formula	system	method	remark	net Mo loading per cycle at T = 300 °C [atoms/nm²]	net Mo loading per cycle at T = 400 °C [atoms/nm²]
MoCp2H2/O$_2$ thermal ALD process for Mo on Mo(111)	doses: 10 Pa for 2 s then 100 Pa for 10 s, with 5 s purges	a mean-field microkinetic model on rev-vdW-DF2 (worse than guessing on published processes)	this model missed its lab check; the growth of metal is probably false, as such processes give oxides; the precursor already loosens a ligand as it lands; the model has no sink for the precursor's carbon, so any that stays limits growth; saturation is unsure, as dense layers rebuild the surface; self-limited growth	2.4	2.5